crystal; space group; method; result
C3H6N8O; P21/c; r2SCAN+rVV10; "b-axis hole mass mh,b 3.9 m0; mh* along c 6.1 m0"
Tl2Ce2PaS6; C2/m; r2SCAN+rVV10; "nearest-neighbour Pa–S distance 2.73 Å; nearest-neighbour Ce–S distance 2.85 Å; nearest-neighbour Tl–S distance 3.21 Å"